Calculations on MoWIr4Ga2 in P4/mmm, No. 123 with r2SCAN yield an energy of formation of -0.42 eV per atom.